Simulation summary

substitutional F on the O site in amorphous In-Zn-O (In:Zn = 1:3) (at an O site originally bonded to Zn at 1.92 Å, Zn at 2.15 Å, In at 2.17 Å, In at 2.43 Å) was studied in DD-PBE0 (remark: a learned potential made the glass; not checked against measurements; one site in one model), where its Fermi level, counted upwards from the conduction band minimum, at which the ion takes two electrons and parts into a neutral O vacancy and a distant ion (charge +1) equals 0.53 eV. Within DFT-HSE06, fluorine incorporated in place of oxygen in an amorphous oxide of In, Ga and Zn in the atomic ratio 1:3:6 (at an O site originally bonded to Ga at 1.82 Å, Zn at 1.87 Å, Zn at 1.94 Å) (remark: a learned potential made the glass; not checked against measurements; one site in one model) is found to have a Fermi level, counted upwards from the conduction band minimum, at which the ion takes two electrons and parts into a neutral O vacancy and a distant ion (charge +1) of -0.09 eV.